DFT results

NaMnCl3 (space group R-3), (10-11) surface, 10.8 Å film by HSE03 => magnetic moment 1.0 Bohr magnetons per atom
trigonal PtNi$_2$Cu$_3$ (space group P3m1, no. 156) by HISS => magnetic moment 0.4 Bohr magnetons per atom
Co, (0001)-oriented film, thickness: approx. 15 Å by PBEsol => magnetic moment 1.7 Bohr magnetons per atom
cubic HfFeRhAl (space group F$\bar{4}$3m, no. 216), (110) slab, 8.6 Å thin film by HSE06 => magnetic moment 0.3 Bohr magnetons per atom
monoclinic Sr$_2$Ru$_3$O$_8$ (space group C2/m, no. 12) by HSE06 => magnetic moment 0.5 Bohr magnetons per atom
URh2Ge2 (space group P4/nmm) by mBEEF (remark: not the ground state) => magnetic moment 0.5 Bohr magnetons per atom
tetragonal Eu$_4$Zn$_7$CuGa$_8$ (space group I$\bar{4}$2m, no. 121) by r2SCAN (remark: not the ground state) => magnetic moment 1.4 Bohr magnetons per atom
MnAl$_2$Ge, (001)-oriented film, ~8 Å thick, indexed on the ordered crystal's axes by PBEsol => magnetic moment 0.1 Bohr magnetons per atom
tetragonal NiAsO$_4$ (space group I4$_1$md, no. 109) by LDA => magnetic moment 0.1 Bohr magnetons per atom
hexagonal Mn$_4$GaC$_2$As (space group P$\bar{6}$m2, no. 187) by PBEsol => magnetic moment 0.8 Bohr magnetons per atom
CaV3O8 (space group C2/m), (110) surface, 4.7 Å film by HSE06 => magnetic moment 0.1 Bohr magnetons per atom
cubic Ba$_2$LaRhO$_6$ (space group Fm$\bar{3}$m, no. 225), (110) slab, 12.0 Å thin film by PBEsol => magnetic moment 0.2 Bohr magnetons per atom
monoclinic Mn$_2$SnS$_6$ (space group C2/m, no. 12) by LDA => magnetic moment 0.7 Bohr magnetons per atom
FePt8 (space group I4/mmm), (110) surface, 11.7 Å film by r2SCAN => magnetic moment 0.6 Bohr magnetons per atom
trigonal Ba$_3$Fe$_2$SnO$_9$ (space group P$\bar{3}$m1, no. 164) by rMS-RPBEl => magnetic moment 0.5 Bohr magnetons per atom
hexagonal NbCrSi (space group P$\bar{6}$2m, no. 189), (10$\bar{1}$0) slab, 5.7 Å thin film by r2SCAN => magnetic moment 0.6 Bohr magnetons per atom